Computed values

[r²SCAN] low-density amorphous structure of InGaZnO4 at 5.24 grams per cubic centimetre, Ga atom (bonded to 5 O; 2.17 Å from the defect) at an O vacancy (charge 0; the missing O was bonded to 2 In and 1 Ga; nearest metals In at 1.7 Å, In at 1.8 Å, Ga at 2.2 Å, Ga at 2.9 Å and In at 3.4 Å) (remark: such values missed their lab check; a learned potential made the glass): quadrupole coupling C_Q of ⁷¹Ga = 10.9 MHz, field-gradient asymmetry η = 0.71